Computed values

[RPBE//rev-vdW-DF2] reaction cyclo[CH(SiH2)CHCHCHCH]* → cyclo[CH(SiH)CHCHCHCH]* + H* on Si-terminated hexagonal MoSi2(10-11): energy barrier for the surface reaction from the adsorbed initial state = 0.03 eV
[harmonic transition-state theory on RPBE//rev-vdW-DF2] the reaction HCOOH* → HCO* + OH* on Ru(0001): log10(kf/s⁻¹) at 200 °C = 6.5, log10(kf/s⁻¹) at 300 °C = 7.4, log10(kf/s⁻¹) at 400 °C = 8.1, log10 of the backward rate constant in site⁻¹ s⁻¹ at 300 °C and unit coverages = 6.9, common logarithm of the reaction probability per molecule striking the surface from the gas at 300 °C = -7.7
[rev-vdW-DF2//r²SCAN+rVV10] AlN(10-10), with one OH on each top Al and one H on each top N, after adsorbing 8.6 HF per nm², reaction HF(g) → HF(surface, split or whole), 0.93 nm² cell (remark: not checked against measurements; a rebuilt layer, which a real surface needn't reach; the starting surface has a lower form): mean reaction energy between zero coverage and this coverage = -1.90 eV, ΔEr averaged over the coverage interval starting at 6.5 nm⁻² and ending at this coverage = -1.54 eV
[ωB97M-V//ωB97X-D3(BJ)] the gas-phase dissociative ionization e⁻ + BMe(OiPr) → BMe⁺ + OiPr + 2 e⁻ (remark: not checked against measurements): reaction threshold energy from thermochemistry at 0 K = 13.42 eV
[r²SCAN+rVV10] wurtzite ZnO alloyed with Li and In at 8.33% and 8.33% of the cation sites, respectively, stress-free, one quasi-random Zn40Li4In4O48 cell, lowest unconstrained path found for polarization reversal in 48 formula units: volume per cation site at the transition state = 24.19 Å³, transition-state c/a ratio = 1.584, computed E_gap (at the transition state) = 0.98 eV
[harmonic transition-state theory on RPBE//rev-vdW-DF2] decomposition of surface-bound CH3C(O)CHCHCHCHCH to surface-bound CH2C(O)CHCHCHCHCH and hydrogen adatom on Mo(110): log10(kf/s⁻¹) at 200 °C = 3.9, log10(kf/s⁻¹) at 300 °C = 5.5, log10(kf/s⁻¹) at 400 °C = 6.6, log10 of the backward rate constant in site⁻¹ s⁻¹ at 300 °C and unit coverages = 1.3
[RPBE on rescaled rev-vdW-DF2 geometries] one I-for-Si substitution 1.5 Å deep in IrSi(011) with Si termination, axes b < a < c (remark: the same calculation in rev-vdW-DF2 missed its lab check on pure metals; a whole plane shifted sideways, so it may depend on the slab's size; metastable, as the impurity lies over 1 eV lower away from the site; reference state: a whole plane shifted sideways, so it may depend on the slab's size): energy change on moving the impurity to this site from an equivalent site 4.5 Å below the surface = 0.14 eV
[ωB97M-V//PBE0-D3(BJ)] gas-phase reaction SiH3N(C(CH3)(NCH(CH3)2))(CH(CH3)2) → SiHN(C(CH3)(NCH(CH3)2))(CH(CH3)2) + H2 (remark: this method missed its lab check on main-group barriers): ΔH‡(298 K), single step = 232.5 kJ mol⁻¹
[transition-state theory on HSE06-D3(BJ)//r²SCAN+rVV10] amorphous Si3N4 with surface densities of 4.3 NH2 and 4.3 NH per nm², reaction [C2H3O2]* + Hf(OtBu)4 → OtBu* + [C2H3O2]Hf(OtBu)3 (Hf(OtBu)4 = tetrakis(tert-butoxo)hafnium) at a full inhibitor layer of acetic acid (bound by AcOH + NH2* → C2H3O2* + NH3; 4.3 per nm²), 1.16 nm² cell, gas at 10 Pa (remark: not checked against measurements; a higher saddle may lie on the way; crowded by its periodic images; from a constrained structure, not a true saddle; its edge-sharing tetrahedra may be unusually reactive; one patch of a glass that a learned potential made; the slab has a lower form; with estimated vibrations): log10 k_fwd (k_fwd in s⁻¹, adsorbed reactant) at 250 °C = -18.6
[ωB97M-V//r²SCAN+rVV10 with a CCSD(T) cluster correction] amorphous SiO2 with 4.1 Si-CH3 per nm², etch step (*O)3Si(CH3) + HF(g) → (*O)3SiF + CH4(g) (HF replacing CH3), at a site where one Si atom starts bonded to O at 1.62, O at 1.64, O at 1.67, C at 1.85 Å, 1.45 nm² cell (remark: r2SCAN+rVV10 missed its lab check on barriers; may include the release of crowding strain; one patch of a glass that a learned potential made; one site of one small amorphous model): Ea from the adsorbed state = 2.06 eV, ΔETS (relative to the separated reactants) = 1.67 eV, reverse barrier from the adsorbed products = 3.56 eV
[r²SCAN] underdense amorphous InGaZnO4 of density 5.24 g/cm³, In atom (bonded to 5 O; to 6 O without the defect; 2.35 Å from the defect) at an O vacancy (charge +2; the missing O was bonded to 2 In and 1 Ga; nearest metals In at 2.4 Å, Ga at 2.5 Å, In at 2.6 Å, Ga at 3.2 Å and In at 3.4 Å) (remark: not checked against measurements; a learned potential made the glass; without the cell's charged background, about 0.2 eV higher per unit of positive charge; with the core hole its sign may differ): initial-state indium 1s core-electron binding energy minus its mean value in the film without defects = 0.34 eV, initial-state In 1s core-level shift (CLS) from the same atom's binding energy in the pristine structure = 0.56 eV
[r²SCAN molecular dynamics] hydroxylated α-Al2O3(1-102), with 4.1 terminal OH and 4.1 bridging OH per nm², recoil ejection of OH from the surface, kick along the outward normal to the group OH as a whole, which has 1 O-Al bond to the surface and whose O lies 0.75 Å below the highest atom, 1.22 nm² cell at 0 K, one trajectory after a recoil of 6.946 eV: local moment μ(OH) (within atomic spheres, t = 6.26 fs) = 0.00 μ_B, local moment μ(OH) (within atomic spheres, t = 13.44 fs) = 0.00 μ_B, local moment μ(OH) (within atomic spheres, t = 21.89 fs) = 0.00 μ_B, local moment μ(OH) (within atomic spheres, t = 30.89 fs) = 0.00 μ_B, local moment μ(OH) (within atomic spheres, t = 42.89 fs) = 0.38 μ_B
[HSE06 on r²SCAN geometries] non-crystalline In-Ga oxide of metal composition In:Ga = 1:5, O atom (bonded to 3 Ga; 3.57 Å from the defect) at interstitial H (charge -1; as a hydroxyl; nearest metals Ga at 2.5 Å, Ga at 2.5 Å, Ga at 2.7 Å, Ga at 3.0 Å and Ga at 3.1 Å) (remark: such values missed their lab check; a learned potential made the glass; metals trap two of the electrons, and in HSE06 such forms are almost never as stable as charge +1; includes a lasting rearrangement of the glass): ¹⁷O quadrupole coupling constant (C_Q) = 7.59 MHz
[r²SCAN] ZrO2:Sc (Pca2₁, 6.25% cation-site substitution, 1.56% of O sites vacant for charge balance), (111) film at -3% biaxial strain, one quasi-random Zr30Sc2O63 cell, uniform polarization reversal with the polar and spacer layers swapping roles (remark: the same calculation in r2SCAN+rVV10 missed its lab check; real films switch at far lower fields): Ec,int from the path's maximum slope, forward direction = 10.7 MV/cm, intrinsic Ec from the steepest slope of the path (backward) = 8.2 MV/cm
[HSE] GaSb (gallium(III) antimonide), B_{i} defect: B–Ga nearest-neighbour bond length for charge -1 = 2.00 angstrom
[r²SCAN+rVV10] one Ne atom on free-standing graphene with a six-atom hole (one ring) (remark: r2SCAN+rVV10 missed its lab check on the few such cases measured): permeation transition-state energy relative to the gas phase = 0.068 eV, adsorption energy E_ads in the physisorbed state (negative when bound) = -0.061 eV, ΔE‡ for passage through the sheet from the physisorption well = 0.129 eV
[HSE06+rVV10 on r²SCAN+rVV10 geometries] single In atom on freestanding pristine monolayer 1T-SnS2 (remark: the same calculation in r2SCAN+rVV10 missed its lab check): E_ads at the most favorable site, referenced to the isolated atom, positive for binding = 2.42 eV
[PBE0-D3(BJ)//ωB97X-D3(BJ)] gaseous Hf(NMe2)3(OiPr), name: tris(dimethylamido)(isopropoxo)hafnium (remark: not checked against measurements; the ion is at best metastable): electron affinity (adiabatic) = -0.59 eV, vertical detachment energy of the anion = 0.50 eV
[HSE06 on r²SCAN geometries] amorphous In-Ga-Zn-O (In:Ga:Zn = 2:2:1), O atom (bonded to 2 In and 1 Ga; 3.24 Å from the defect) at interstitial H (charge -1; as H on metal; nearest metals In at 1.8 Å, Ga at 1.9 Å, Zn at 3.3 Å, In at 3.4 Å and In at 3.4 Å) (remark: such values missed their lab check; a learned potential made the glass; usually not the lowest form at this charge; includes a lasting rearrangement of the glass): ¹⁷O quadrupole coupling constant (C_Q) = 3.05 MHz
[r²SCAN] an O vacancy in amorphous Ga-Zn oxide (Ga:Zn = 2:1), 168-atom sample no. 2, Fermi level at the conduction band minimum, against ½O2 (remark: a learned potential made the glass; not checked against measurements): E_form (q = +2, most stable site) = 2.96 eV, E_form (q = 0, most stable site) = 2.88 eV
[RPBE on rescaled r²SCAN geometries] CuAl2 (I4/mcm), free-standing 1.84 nm thick (110) film, 17 atomic layers, both faces Al-terminated and cut 1.35 Å above the next Al layer, with 4.9 O atoms/nm² adsorbed in an ordered layer on the top face, 300 K, current along [1-1-1] (remark: not checked against measurements): ballistic conductance per unit width = 13.8 G₀/nm, ballistic conductance per unit cross-sectional area = 0.572 ×10¹⁵ S/m², (G_bal/A)/(G_bal/A)_bulk = 0.589, CRTA conductivity divided by the bulk value at identical τ = 0.385, ballistic conductance normalised by that of the bare film for the same transport direction = 0.711
[RPBE//r²SCAN+rVV10] initially bare Si0.5Ge0.5(100), with buckled dimers (p(2×2)), after adsorbing 3.3 HCl per nm², 1.23 nm² cell (remark: one random arrangement of the alloy; r2SCAN+rVV10 missed its lab check on level shifts): ΔV_vac relative to the unmodified surface, referenced to the bulk-like potential in the slab interior = 0.43 eV
[r²SCAN-D4//PBE0-D3(BJ)] gas-phase reaction Y(NHtBu)3 → Y(NHtBu)2 + NHtBu (remark: not checked against measurements): bond dissociation enthalpy (BDE) at 298 K = 359.6 kJ mol⁻¹
[r²SCAN] amorphous In-Ga-Zn-O (In:Ga:Zn = 5:1:3), 11 O atoms (those within 4 Å of the defect) at interstitial H (charge -1; as H on metal; nearest metals Zn at 1.7 Å, In at 2.0 Å, In at 3.0 Å, Zn at 3.1 Å and In at 3.5 Å) (remark: not checked against measurements; a learned potential made the glass; usually not the lowest form at this charge; without the cell's charged background, about 0.2 eV higher per unit of positive charge): average defect-induced change in the initial-state O 1s binding energy of the same atoms = -0.19 eV
[PBEsol on r²SCAN+rVV10 geometries] short-circuited Ru(0001)/Hf0.5Zr0.5O2(111)/Ru(0001) capacitor with a polar Pca2_1 film, 6 cation planes thick, ordered alloy, hcp Ru strained to fit the film, abrupt single-domain model, polarization counted from cubic fluorite, with 1/2 O added for each outermost cation at its top interface, polarized away from the top interface (remark: not checked against measurements; includes any change in the interface's reconstruction): uncorrected oxygen incorporation energy at the stoichiometric interface with respect to O2 at 0 K = -2.32 eV per O added
[r²SCAN+rVV10] polar orthorhombic (Pca21) ZrO2 with N on 3.12% of the anion sites and H on 3.12% of the anion sites, stress-free, Zr32O60N2H2 cell (remark: not checked against measurements): cell parameter a = 5.265 angstrom, lattice constant b = 5.062 angstrom, c = 5.098 angstrom
[transition-state theory on rev-vdW-DF2//r²SCAN+rVV10] clean (100)-oriented TiN surface, bis(cyclopentadienyl)ruthenium adsorbed on a full inhibitor layer of aniline (bound by aniline → C6H6N* + ½ H2; 4.5 per nm²), 1.78 nm² cell, gas at 10 Pa (remark: not checked against measurements; its electronic state is in doubt; with estimated vibrations): log10 θeq of the intact molecule at 250 °C, neglecting reactions = -8.6
[RPBE-D3//r²SCAN+rVV10] XeF2 adsorbed on fluorinated monoclinic ZrO2(-111), with 18.0 F per nm², coverage 0.75 per nm², intact (remark: not checked against measurements; the surface is metastable, as it has a lower form; a bond of the surface opens): Ead (negative values indicate attraction to the surface) = -0.51 eV
[rev-vdW-DF2//r²SCAN+rVV10] Al(110) slab, initially bare, with H surface coverage of 13.3 atoms per square nanometre, 0.90 nm² cell (remark: a rebuilt layer, which a real surface needn't reach; r2SCAN+rVV10 missed its lab check on level shifts): work function = 4.62 eV, work function shift with respect to the unmodified surface = 0.36 eV
[rev-vdW-DF2] CHCCH on the Al-terminated (100) surface of RuAl: shortest interfacial C–Al bond, adsorbate C to surface Al = 2.08 angstrom, d_C–H of the adsorbed species = 1.09 angstrom, intra-adsorbate C–C bond length = 1.32 angstrom
[ωB97M-V//ωB97X-D3(BJ)] dissociation of CrO2Cl(NH2)⁻ into CrO2(NH2)⁻ and Cl in the gas phase (remark: not checked against measurements; unsure, as CCSD(T) disagrees; the double hybrid and the other functionals disagree): dissociation energy (T = 0 K) = 3.68 eV
[HSE06 + Boltzmann transport with a constant mean free path] Sc5Si3 (P63/mcm), r2SCAN structure (remark: the same calculation in r2SCAN missed its lab check): apparent charge-carrier density from the modulus of the mean Hall constant at 295 K = 0.951 ×10²² cm⁻³, Hall mobility per nm of mean free path at 295 K = 1.98 cm²/(V s)